Simulation summary

| formula | symmetry | functional | bulk elastic modulus [GPa] |
|---|---|---|---|
| CdInAsTe | R3m | PBEsol | 47 |
| La<sub>3</sub>Mn<sub>2</sub>N<sub>3</sub>P<sub>2</sub> | I4/mmm, No. 139 | PBEsol | 162 |